compound, symmetry, case, measured, functional, remark, result
AgF2, Immm, -, AgF2 (Pbca): formation enthalpy = -354 kJ/mol (298.15 K), rev-vdW-DF2, -, formation energy -1.15 eV atom⁻¹
xenotime-type GdAsO4, -, -, -, optB88-vdW+U+SOC, doubtful, directionally averaged hole effective mass (harmonic mean) 3.390 m₀
Ir2Pb3, P-3m1, -, -, LAK, doubtful: it includes the strain energy of another functional's geometry, formation energy 0.37 eV atom⁻¹
HfPdSi, Pnma, -, -, TPSS, doubtful: it includes the strain energy of another functional's geometry, formation energy -0.99 eV atom⁻¹
ordered Ir2Si0.5Ge0.5, P2_1/c, "superlattice, 2/2 stacking", -, PBEsol, -, theoretical bandgap 0.00 eV
TiS, P6_3/mmc, -, -, r2SCAN, -, density of states within about 0.4 eV of the Fermi energy 0.615 states/eV per atom
PdPtTe2, P-3m1, "superlattice, 1/1 stacking", -, SevenNet-l3i5 (machine-learned potential), -, volume per atom 22.3 Å³/atom
Y2H2ClI3, P3m1, -, -, LDA, -, directionally averaged hole effective mass (harmonic mean) 1.192 m₀